Compound & Symmetry & System & Method & Result \\
\hline
Ti$_3$CN$_2$ & Immm & +2.4% biaxial strain in (010), no Poisson relaxation & MACE-MPA-0 (machine-learned potential) & strain energy 22.63 meV atom⁻¹; mean in-plane stress σ$_∥$ (positive = tensile) 14.47 GPa \\
NbMo$_3$N$_4$ & C2/m & - & PBEsol & average DOS within approximately ±0.2 eV of the Fermi level 0.477 states/eV per atom \\